DFT results

Within TPSS, TiNbSn₂As₂ [P4mm] is found to have a volume per atom of 19.9 A^3/atom. Within DFT (LDA), ZrWSe₄ [P2/m] is found to have a mean density of states in a window of roughly ±0.2 eV centred on E_F of 0.512 states/eV per atom. Within hybrid DFT (HSE06), Cd₃Mg₂Te₅ [Imm2] (remark: doubtful: it includes the strain energy of another functional's geometry) is found to have a formation energy from the elements of -0.78 eV atom⁻¹. CoPd5 [P-62m] (+1.5% biaxial strain in the (10-10) plane) was studied in hybrid DFT (HSE06) (remark: doubtful: the cells may be in different spin or electronic states, so their differences needn't come from the stated change), where its mean density of states in a window of roughly ±0.2 eV centred on E_F equals 0.540 states/eV per atom, its spin polarisation near the Fermi level equals -59.88 %, its largest local spin magnetic moment μ_spin equals 2.686 μ_B, its ΔE vs. the undeformed cell equals -59.89 meV/atom and its mean biaxial stress (tension positive) equals 3.180 GPa. TiNiAs [P63/mmc] (on the lattice of HfNiAs) was studied in DFT (r2SCAN), where its total magnetic moment per atom equals 0.05 μB per atom. Ag₂GaBTeSe₃ [P1] was studied in DFT-PBEsol, where its volume per atom equals 22.4 A^3/atom. Within PET-OMAD-S (machine-learned potential), Cd₂Ge₂PAs₃ [C2] is found to have a volume per atom of 24.2 A^3/atom. Si₂Se₃S [Fmm2] was studied in DFT (r2SCAN) (remark: doubtful: it relaxed to a cell whose proportions differ from the given one's by over 8%), where its volume per atom equals 22.8 A^3/atom. SrCu₂Ge [R3̄m] (in the SrCu₂Sn lattice) was studied in DFT (r2SCAN), where its mean density of states in a window of roughly ±0.2 eV centred on E_F equals 0.249 states/eV per atom, its mean carrier speed at the Fermi energy equals 6.948 10⁵ m/s, its polarization-averaged intraband plasma energy equals 4.046 eV, its in-plane Drude plasma frequency equals 4.597 eV, its bare c-axis plasma frequency ω_p,c equals 2.615 eV and its direction-averaged resistivity scaling figure of merit (ρ_0λ) equals 23.16 10⁻¹⁶ Ω m². Within DFT (LDA), AgInSeS [Pm] (remark: doubtful: it includes the strain energy of another functional's geometry) is found to have a formation energy from the elements of -0.33 eV atom⁻¹. Within DFT (r2SCAN), KNaAsH [P3m1] is found to have a volume per atom of 24.7 A^3/atom. Cu₂ZnSiSe₂Te₂ [Fmm2] (uniaxial [001] strain of +2%) was studied in HISS, where its calculated lowest direct band-gap energy E_dir equals 1.373 eV, its ΔE vs. the undeformed cell equals 1.578 meV/atom and its uniaxial stress (tension positive) equals 1.084 GPa. Within BLYP, CuAl₄Si [I4₁/amd] is found to have a calculated bandgap energy of 0.00 eV. BaAg₂NbS₄ [I222] was studied in DFT (r2SCAN), where its volume per atom equals 24.8 A^3/atom. Ru₂Ni [P3̄m1] (+2.4% equibiaxial strain in (0001)) was studied in DFT (r2SCAN), where its in-plane ρλ product equals 3.992 10⁻¹⁶ Ω m², its product of resistivity and electron mean free path along the c direction equals 6.299 10⁻¹⁶ Ω m², its ΔE vs. the undeformed cell equals 27.18 meV/atom and its mean biaxial stress (tension positive) equals 13.60 GPa. Li₄Sr₃SnPbN₆ [Cm] was studied in optB88-vdW, where its volume per atom equals 15.4 A^3/atom.